compound & symmetry & case & functional & remark & result \\
\hline
uncovered (111) face of platinum & - & Cl atom (bonded to 3 Pt of the surface) of the adsorbed product of the step MoO2Cl2 → MoO2Cl* + Cl*, surface concentration Γ = 0.94 nm⁻² & RPBE ΔSCF on r²SCAN+rVV10 geometries & not checked against measurements; the program warned about the relaxation's electronic state; the product may have lower forms & core-level Cl 2p3/2 binding-energy shift (relative to Cl bonded to Mo in gaseous MoO2Cl2, after adding the adsorbate-free surface's work function) -2.40 eV \\
glassy SiO_x at x = 1.75 (Si$_{40}$O$_{70}$ structural model) & - & one H2O molecule & rev-vdW-DF2 on r²SCAN+rVV10 geometries & not checked against measurements; the glass is a bond-switching model & barrier to permeation (highest point of the easiest path through the glass, relative to the free gas, median over 5 cells) 0.43 eV; barrier to diffusion (highest point of the easiest path through the glass, relative to the lowest site, median over 5 cells) 0.86 eV \\
C40 tantalum disilicide & P6$_2$22, hexagonal & r2SCAN-relaxed structure & PBEsol + Boltzmann transport with a constant relaxation time & the same calculation in r2SCAN missed its lab check on Hall coefficients for a constant mean free path; the mean Hall coefficient's sign depends on the scattering that is assumed & ordinary weak-field Hall coefficient at 295 K (negative if electron-like) (field along a) -1.83 ×10⁻¹⁰ m³/C; ordinary weak-field Hall coefficient at 295 K (negative if electron-like) (field along c) 3.77 ×10⁻¹⁰ m³/C; ordinary weak-field Hall coefficient at 295 K (negative if electron-like) (averaged over directions) 0.040 ×10⁻¹⁰ m³/C \\
gas-phase ion-pair formation e⁻ + GaMe(OMe) → GaMe⁺ + OCH3⁻ + e⁻ & - & - & ωB97M-V//ωB97X-D3(BJ) & not checked against measurements & thermochemical threshold energy at 0 K 8.55 eV \\
amorphous SiO$_2$ with a surface OH density of 4.1 nm⁻² & - & band of the Si-O stretch of OH bonded to Si (mixed with the motion of the slab's own bonds; the higher in wavenumber of 2 such; one mode per cell) at the reacting site before the step O-H* + Si2Cl6 → O-Si(SiCl3)Cl2* + HCl (SiCl3 = trichlorosilyl), slab model with a cell area of 1.5 nm² & PBEsol & not checked against measurements; one small patch, and a learned potential made the glass; rough, from few k-points & infrared intensity (per cell, summed over both in-plane directions) 29 km/mol \\
gaseous IrCp(OH2)⁻ & - & quartet, in loosely held pieces, anion of: aqua(cyclopentadienyl)iridium & ωB97X-D3(BJ) & - & zero-point energy 2.869 eV \\
gaseous Au(OH) & - & name: hydroxogold & binary-encounter-Bethe (BEB) theory on Hartree-Fock orbitals with an ωB97M-V threshold & not checked against measurements; Hartree-Fock's electronic state may differ from DFT's & total electron-impact ionization cross section at 70 eV 7.88 Å²; total electron-impact ionization cross section at 100 eV 7.90 Å²; total electron-impact ionization cross section at 200 eV 6.65 Å²; total electron-impact ionization cross section at 500 eV 4.12 Å²; total electron-impact ionization cross section at 1000 eV 2.55 Å² \\
a free-standing (01-12) film of 14 cation layers cut from α (corundum, R-3c) Al2O3 & - & indexed on a 4.8 × 4.8 × 13.0 Å cell, bare & r²SCAN+rVV10 & not checked against measurements; the k-mesh can miss a band edge & ionisation energy (mean of both faces) 6.58 eV; electron affinity (mean of both faces) 1.73 eV; calculated band gap (counting any surface states) 4.86 eV \\
elemental silicon-I & - & nearest-neighbor $\mathrm{Ga_{Si}}$–$\mathrm{Fe_{i}}$ pair, charge +1, spin 2, about Cs symmetry, nucleus: Si with 3 Si at 2.35 to 2.37 Å, 1 Ga at 2.44 Å and 1 Fe at 2.81 Å, 2.81 Å from the atom with the most spin & HSE06 & the isotropic part lacks core polarization & principal ²⁹Si hyperfine value (smallest in size) -7.84 MHz; principal ²⁹Si hyperfine value (middle in size) -8.43 MHz; principal ²⁹Si hyperfine value (largest in size) -10.8 MHz \\
LaPd & Cmcm, orthorhombic & (011) surface orientation, in-plane transport direction orthogonal to [100], no grain boundaries, purely diffuse surface scattering & r²SCAN + a Boltzmann size-effect model & not checked against measurements; its bulk resistivity comes from a calculation that missed its lab check & thin-film resistivity at 295 K (5 nm thick) 47.1 μΩ cm; thin-film resistivity at 295 K (10 nm thick) 37.5 μΩ cm; thin-film resistivity at 295 K (20 nm thick) 32.8 μΩ cm \\
[In(C$_2$H$_3$O$_2$)$_2$(H$_2$O)$_4$]⁺ in aqueous solution & - & octahedral, singlet, ligand bound by 2 carboxyl O; ligand, in any protonation state: acetate & ωB97M-V/SMD//B3LYP-D4 with no outer waters & - & HOMO energy -10.609 eV; LUMO energy (may be a diffuse state) 0.174 eV; continuum solvation energy -364.4 kJ/mol; dipole moment (about the center of mass) 9.54 D \\
regular Si-Si bond with added H near the SiO$_2$/Si(001) interface (model 2) & - & at a depth of 1.9 Å in the Si from interface 1 & r2SCAN & one site in one model; not checked against measurements & binding energy (positive if bound) relative to interstitial H 7.0 Å into the Si (Fermi level at the VBM of Si) 0.69 eV; binding energy (positive if bound) relative to interstitial H 7.0 Å into the Si (Fermi level at mid-gap of Si) 0.69 eV; binding energy (positive if bound) relative to interstitial H 7.0 Å into the Si (Fermi level at the CBM of Si) 0.73 eV \\
Ti_Al in Al$_3$Ti(110) (Al termination, depth 5.4 Å) & - & - & r²SCAN+rVV10 on rescaled rev-vdW-DF2 geometries & the same calculation in rev-vdW-DF2 missed its lab check on pure metals & substitution energy (Ti taken from solid Ti, Al returned to solid Al) 0.84 eV \\
gas-phase reaction Bi(NMe2)3 + H2O → Bi(NMe2)2(OH) + HNMe2 & - & - & ωB97M-V//PBE0-D3(BJ) & not checked against measurements & reaction enthalpy at 298 K -27.9 kJ/mol; Gibbs energy of reaction at 298 K and 1 bar -38 kJ/mol; Gibbs energy of reaction at 500 K and 1 bar -45 kJ/mol; Gibbs energy of reaction at 700 K and 1 bar -53 kJ/mol \\
intermediate in the aqueous oxidation of the Ga-Sb bond of GaCl2(H2O)-SbH2 (a cluster model of GaSb) by H2O2 & - & 3 further explicit waters, etchant at 1 mol/L, multistep oxidation; at this point: with the bond whole and no new group other than water on the metal after the oxidant has split & B3LYP-D4/C-PCM & - & Ga-Sb distance (bond to the leaving group) 2.707 Å \\
oxygen vacancy (V_O) close to the interface between amorphous Al$_2$O$_3$ and amorphous InGaZnO$_4$ & - & 2.5 Å deep in the a-InGaZnO$_4$ layer measured from interface 2, bonded to 1 Ga, 2 In and 1 Zn & HSE06 & one site in one model; the glass itself may hold the carrier; a nearby site is lower; a lower state of another sort isn't counted; not converged with the cell's size; a lower structure may be missing; this method missed its lab check; includes rebonding & mass-weighted displacement ΔQ between the charge states (+2/0) 33.8 amu^½ Å \\
wurtzite GaN & P63mc & Cr on Ga's site, charge +1, 2 unpaired electrons & HSE06 & from a small supercell, whose images affect the defect strongly & distance from Cr to N (the 4 nearest N) 1.87 Å; stretching force constant between Cr and N (the 4 nearest N) 10.3 eV/Å² \\
wurtzite ZnO & P63mc & C on Zn's site, charge +2, C relaxed off the site & PBEsol & rough, as an atom is too loosely held to be harmonic & stretching force constant between C and O (the nearest O among the neighbors of C and of its starting site) 28.6 eV/Å²; stretching force constant between C and O (the 2nd to 3rd nearest O among the neighbors of C and of its starting site) 25.7 eV/Å²; stretching force constant between C and O (the 4th nearest O among the neighbors of C and of its starting site) -2.0 eV/Å² \\
unsupported 6-cation-layer (001) slab cleaved from ferroelectric o-HfO$_2$ (Pca21) & - & polar direction c, strained -3% along both in-plane directions, no surface passivation, sides designated by the polarization of the bulk-truncated slab & one-shot HSE06 on r²SCAN+rVV10 orbitals and geometries & not checked against measurements; the film left that phase as it relaxed, and what it became depends on the search & excess energy per surface area (mean of both faces, relative to the equally strained crystal) 1.426 J/m²; energy relative to the bulk monoclinic (P21/c) phase without strain 541.4 meV per cation \\
monoclinic zirconium oxide & - & $\mathrm{Ag_{Zr}}$ center, lowest-energy structure taken separately for each charge & HSE06 & not checked against measurements & lowest principal value of the elastic dipole (positive if it expands the crystal) (charge -1, Fermi level at the valence band top) -0.8 eV; middle principal value of the elastic dipole (positive if it expands the crystal) (charge -1, Fermi level at the valence band top) 4.8 eV; highest principal value of the elastic dipole (positive if it expands the crystal) (charge -1, Fermi level at the valence band top) 10.9 eV \\
clean (110) facet of W & - & reaction MoOF4 → MoF4* + O* at a full inhibitor layer of bis(dimethylamino)dimethylsilane (bound by SiMe2(NMe2)2 → SiC4H12N* + C2H6N*; 1.3 per nm²), 1.48 nm² slab cell, gas phase at 10 Pa & transition-state theory on r²SCAN+rVV10 & not checked against measurements; from a constrained structure, not a true saddle; the top may be a constrained point on the way into the layer; with estimated vibrations & Arrhenius activation energy of the reaction from the adsorbed state (400 °C) 0.22 eV; log10 of the prefactor of the reaction from the adsorbed state in s⁻¹ (400 °C) 13.6; log10 of the rate constant of the reaction from the adsorbed state in s⁻¹ (400 °C) 11.9; log10 of the reverse rate constant in s⁻¹ (400 °C) -0.3; log10 of the reaction probability per collision (400 °C) 0.0 \\
4H-SiC & P63mc & Mg on Si's site, 4H polytype, charge 0, spin 1, on the quasi-cubic site of Si, about Cs symmetry, nucleus: C with 4 Si at 1.88 to 1.90 Å, 2.89 Å from the atom with the most spin, mean of 2 alike & r²SCAN on HSE06 geometries & - & net spin on the atom (in its Voronoi cell) 0.060 electrons \\
the gas-phase reaction InH3(NCMe) → InH3 + MeCN & - & NCMe: acetonitrile & a collision-limit estimate on CCSD(T)//PBE0-D3(BJ) & not checked against measurements & log10 of an upper bound on the high-pressure rate constant in s⁻¹ (200 °C) 10.1; log10 of an upper bound on the high-pressure rate constant in s⁻¹ (300 °C) 11.1; log10 of an upper bound on the high-pressure rate constant in s⁻¹ (400 °C) 11.8 \\
CH$_2$CH$_2$CH$_2$C adsorbed on the Ir (211) facet & - & - & rev-vdW-DF2 & this method missed its lab check & formation energy (against CH4(g) and H2(g)) 1.90 eV \\